* MnCrAl (space group P4/nmm, #129): DFT-r2SCAN lowest optical phonon frequency at Γ (imaginary shown as negative) 167.2 cm-1
* WPd2 (space group Immm), +2% biaxial strain in the (001) plane: EAM (force field) lowest optical phonon frequency at Γ (imaginary shown as negative) 72.85 cm-1
* A-type Y₂O₃ (space group P3̄m1, #164): DFT-HSE06 lowest optical phonon frequency at Γ (imaginary shown as negative) 140.8 cm-1
* Ga₇NSb₆ (space group I4̄m2, #119): DFT-r2SCAN lowest optical phonon frequency at Γ (imaginary shown as negative) -150.9 cm-1
* In₅AlP₄As₂ (space group P3m1, #156), +2.4% biaxial strain in the (0001) plane, other dimensions held: DFT-PBEsol lowest optical phonon frequency at Γ (imaginary shown as negative) 32.24 cm-1
* Ge₈S₃SeTe₄ (space group R3̄m, #166): DFT-PBEsol lowest optical phonon frequency at Γ (imaginary shown as negative) -108.7 cm-1
* Sr₃GaO (space group Pm3̄m, #221): DFT (LDA) lowest optical phonon frequency at Γ (imaginary shown as negative) 71.41 cm-1
* PtNi₃S₆ (space group R3, #146): DFT-r2SCAN lowest optical phonon frequency at Γ (imaginary shown as negative) 137.1 cm-1
* K2CdSnBi2 (space group P3m1), on the lattice of K2PbSnBi2: DFT-r2SCAN lowest optical phonon frequency at Γ (imaginary shown as negative) 17.71 cm-1
* Li₂Pd₃Zn (space group P4/mmm, #123): DFT-PBEsol lowest optical phonon frequency at Γ (imaginary shown as negative) 84.61 cm-1
* TaSi₂C₃ (space group P3m1, #156), +1% uniaxial strain along [0001]: MACE-MPA-0 (machine-learned potential) lowest optical phonon frequency at Γ (imaginary shown as negative) 112.3 cm-1
* La₄Ga₂Al (space group R3̄m, #166): DFT-HSE06 lowest optical phonon frequency at Γ (imaginary shown as negative) 55.71 cm-1
* NiAs-type NbS (space group P63/mmc), -2% uniaxial strain along [1-100]: DFT-PBEsol lowest optical phonon frequency at Γ (imaginary shown as negative) 148.4 cm-1
* CdSnPAs (space group R3m): DFT-PBEsol lowest optical phonon frequency at Γ (imaginary shown as negative) 45.05 cm-1
* CaTiPt₂Al (space group I4̄m2, #119): DFT-PBEsol lowest optical phonon frequency at Γ (imaginary shown as negative) 104.9 cm-1
* ZrNiSi₄ (space group R3̄m, #166): PET-OMat-S (machine-learned potential) lowest optical phonon frequency at Γ (imaginary shown as negative) 125.5 cm-1